| Formula | Symmetry | Case | Theory | Result |
|---|---|---|---|---|
| anti-K2NiF4-type Ca₄Bi₂O | - | +6.75% shear strain between [001] and [110] | PBEsol+D3(BJ) | theoretical minimum vertical band gap 1.068 eV |
| Hf₂Ta₂Al₃ | P6/mmm | - | PET-OMat-S (machine-learned potential) | K_0 140 GPa |
| Li₆H₅F | C2/m | - | PBEsol | S-wave velocity of the polycrystalline material 6.241 km s⁻¹; Debye temperature (elastic) 1019 K |
| MoAuSe₄ | P2/m | - | PBEsol | V/N 22.1 Å³/atom |